DFT results

Q: What does PET-OMAD-S (machine-learned potential) give for Cu6Hf2TaAs6 (P-31m, no. 162) (biaxially strained by +1.5% in the (11-20) plane)?
A: The volume is 16.5 Å³/atom.

Task: estimate the hybrid DFT (HSE06) result for NaZnPbSb (F-43m, no. 216) (at the lattice parameters of NaHgPbSb).
Answer: computed band gap 0.00 eV